Computed values

1. underdense amorphous InGaZnO$_{4}$ of density 5.24 g/cm³, Zn atom (neighbours O at 1.96, 2.05, 2.06 and 2.07 Å; nearest metal In at 3.10 Å; 2.22 Å from the defect) at an O vacancy with one H 2.5 Å away (charge 0; as H on metal; the missing O was bonded to 1 In, 1 Ga and 1 Zn; the metals nearest to the vacant site are In at 2.0 Å, Zn at 2.2 Å, In at 2.6 Å, Ga at 3.1 Å and Zn at 3.1 Å): HSE06 on r2SCAN geometries (remark: a learned potential made the glass; this form is never the stable one in HSE06) net s spin on the atom (in its PAW sphere) 0.007 electrons, net p spin on the atom (in its PAW sphere) 0.016 electrons, net d spin on the atom (in its PAW sphere) 0.012 electrons